Simulation summary

According to DFT (r2SCAN), Fe2HfSn (Fm-3m) has a net magnetization of 0.00 μ_B/atom.
At the DFT (r2SCAN) level, LuCu2 (Imma) shows a bare plasma frequency ωpl of 4.95 eV, an RMS Fermi velocity of 5.51 ×10⁵ m/s, a figure of merit ρ0λ of 11.9 ×10⁻¹⁶ Ω m², a smallest principal plasma frequency of 4.16 eV, a Drude plasma energy (maximum over directions) of 6.06 eV and a resistivity–mean free path product along the best axis of 8.43 ×10⁻¹⁶ Ω m².